{"compound": "sodium zinc chloride Na6ZnCl8", "space_group": "Fm-3m, #225", "method": "r2SCAN", "electron density-of-states effective mass [m_0]": 0.52, "electron effective density of states (Nc) at room temperature [cm^-3]": 9.4e+18, "energy separation between the two lowest conduction bands [eV]": 1.51, "hole eff. mass [m_0]": 5.0, "hole density-of-states effective mass [m_0]": 14, "Nv at room temperature [cm^-3]": 1.3e+21}
{"compound": "LiTiP2O7", "space_group": "P21", "method": "r2SCAN+U", "electron density-of-states effective mass [m_0]": 10, "electron effective density of states (Nc) at room temperature [cm^-3]": 8.5e+20, "splitting between the lowest CB and the next like-spin CB [eV]": 0.00, "ΔE from CBM to opposite-spin CBM [eV]": 0.65, "hole eff. mass [m_0]": 24, "hole density-of-states effective mass [m_0]": 12}
{"compound": "titanium cobalt bismuth antimonide Ti2Co2BiSb", "space_group": "Pm, #6", "method": "r2SCAN", "electron density-of-states effective mass [m_0]": 4.2, "electron effective density of states (Nc) at room temperature [cm^-3]": 2.2e+20, "energy separation between the two lowest conduction bands [eV]": 0.00, "hole eff. mass [m_0]": 1.2, "hole density-of-states effective mass [m_0]": 2.9, "Nv at room temperature [cm^-3]": 1.2e+20}
{"compound": "lithium thallium thorium sulfide Li2Tl2ThS4", "space_group": "C2/m, #12", "method": "r2SCAN", "electron density-of-states effective mass [m_0]": 1.4, "electron effective density of states (Nc) at room temperature [cm^-3]": 4.3e+19, "energy separation between the two lowest conduction bands [eV]": 0.45, "hole eff. mass [m_0]": 0.57, "hole density-of-states effective mass [m_0]": 0.58, "Nv at room temperature [cm^-3]": 1.1e+19}
{"compound": "yttrium gold selenide YAuSe2", "space_group": "Ama2, #40", "method": "r2SCAN", "electron density-of-states effective mass [m_0]": 1.1, "electron effective density of states (Nc) at room temperature [cm^-3]": 3e+19, "energy separation between the two lowest conduction bands [eV]": 0.00, "hole eff. mass [m_0]": 0.41, "hole density-of-states effective mass [m_0]": 0.94, "Nv at room temperature [cm^-3]": 2.3e+19}
{"compound": "Cl6GeK2Pb", "space_group": "R3, #146", "method": "r2SCAN+rVV10", "electron density-of-states effective mass [m_0]": 2.7, "electron effective density of states (Nc) at room temperature [cm^-3]": 1.1e+20, "energy separation between the two lowest conduction bands [eV]": 0.00, "hole eff. mass [m_0]": 0.66, "hole density-of-states effective mass [m_0]": 0.63, "Nv at room temperature [cm^-3]": 1.2e+19}
{"compound": "rubidium strontium lead fluoride Rb2SrPbF6", "space_group": "Fm-3m, #225", "method": "r2SCAN", "electron density-of-states effective mass [m_0]": 7.4, "electron effective density of states (Nc) at room temperature [cm^-3]": 5.1e+20, "energy separation between the two lowest conduction bands [eV]": 0.82, "hole eff. mass [m_0]": 1.4, "hole density-of-states effective mass [m_0]": 3.2, "Nv at room temperature [cm^-3]": 1.4e+20}
{"compound": "barium lanthanum cadmium oxide BaLa2CdO5", "space_group": "I4/mcm, #140", "method": "r2SCAN", "electron density-of-states effective mass [m_0]": 1.1, "electron effective density of states (Nc) at room temperature [cm^-3]": 2.8e+19, "energy separation between the two lowest conduction bands [eV]": 0.53, "hole eff. mass [m_0]": 1.7, "hole density-of-states effective mass [m_0]": 3.1, "Nv at room temperature [cm^-3]": 1.4e+20}
{"compound": "indium gallium oxide In3GaO6", "space_group": "R-3, #148", "method": "r2SCAN", "electron density-of-states effective mass [m_0]": 0.21, "electron effective density of states (Nc) at room temperature [cm^-3]": 2.5e+18, "energy separation between the two lowest conduction bands [eV]": 3.94, "hole eff. mass [m_0]": 3.2, "hole density-of-states effective mass [m_0]": 12, "Nv at room temperature [cm^-3]": 1.1e+21}
{"compound": "Mg4STe3", "space_group": "Pmn21, #31", "method": "r2SCAN+rVV10", "electron density-of-states effective mass [m_0]": 0.22, "electron effective density of states (Nc) at room temperature [cm^-3]": 2.7e+18, "energy separation between the two lowest conduction bands [eV]": 0.45, "hole eff. mass [m_0]": 1.2, "hole density-of-states effective mass [m_0]": 2.6, "Nv at room temperature [cm^-3]": 1e+20}
{"compound": "KSnS4", "space_group": "P21/c", "method": "r2SCAN+rVV10", "electron density-of-states effective mass [m_0]": 2.4, "electron effective density of states (Nc) at room temperature [cm^-3]": 9.5e+19, "energy separation between the two lowest conduction bands [eV]": 0.00, "hole eff. mass [m_0]": 1.4, "hole density-of-states effective mass [m_0]": 1.4, "Nv at room temperature [cm^-3]": 4.2e+19}
{"compound": "As2O7Zn2", "space_group": "C2/c, #15", "method": "r2SCAN", "electron density-of-states effective mass [m_0]": 0.33, "electron effective density of states (Nc) at room temperature [cm^-3]": 4.8e+18, "energy separation between the two lowest conduction bands [eV]": 2.01, "hole eff. mass [m_0]": 1.9, "hole density-of-states effective mass [m_0]": 3.2, "Nv at room temperature [cm^-3]": 1.5e+20}
{"compound": "bismuth magnesium oxide Bi2Mg4O9", "space_group": "P-3c1, #165", "method": "r2SCAN", "electron density-of-states effective mass [m_0]": 0.33, "electron effective density of states (Nc) at room temperature [cm^-3]": 4.8e+18, "energy separation between the two lowest conduction bands [eV]": 0.67, "hole eff. mass [m_0]": 4.6, "hole density-of-states effective mass [m_0]": 10, "Nv at room temperature [cm^-3]": 8.1e+20}
{"compound": "potassium copper cadmium fluoride K2CuCdF6", "space_group": "P4/mmm, #123", "method": "r2SCAN", "electron density-of-states effective mass [m_0]": 20, "electron effective density of states (Nc) at room temperature [cm^-3]": 2.3e+21, "splitting between the lowest CB and the next like-spin CB [eV]": 1.83, "hole eff. mass [m_0]": 2.2, "hole density-of-states effective mass [m_0]": 2.9, "Nv at room temperature [cm^-3]": 1.2e+20}
{"compound": "Se2SrTe", "space_group": "P1, #1", "method": "r2SCAN+rVV10", "electron density-of-states effective mass [m_0]": 1.2, "electron effective density of states (Nc) at room temperature [cm^-3]": 3.4e+19, "energy separation between the two lowest conduction bands [eV]": 0.22, "hole eff. mass [m_0]": 0.52, "hole density-of-states effective mass [m_0]": 1.3, "Nv at room temperature [cm^-3]": 3.8e+19}
{"compound": "TlPb2LaSe4", "space_group": "P2/m", "method": "r2SCAN+rVV10", "electron density-of-states effective mass [m_0]": 1.3, "electron effective density of states (Nc) at room temperature [cm^-3]": 3.8e+19, "energy separation between the two lowest conduction bands [eV]": 0.09, "hole eff. mass [m_0]": 0.26, "hole density-of-states effective mass [m_0]": 0.26, "Nv at room temperature [cm^-3]": 3.4e+18}